a dielectric-dependent hybrid+SOC gives LaAl0.25Ga0.75O3/BiAlO3 on BiAlO3(001) a hole barrier from the first layer into the second of -0.895 eV, a calculated first layer's gap of 5.270 eV and a calculated second layer's gap of 2.973 eV. HSE06+SOC predicts that InP/MgSe on InP(110) has a hole barrier from the first layer into the second of 1.398 eV, a calculated first layer's gap of 1.384 eV and a calculated second layer's gap of 3.533 eV.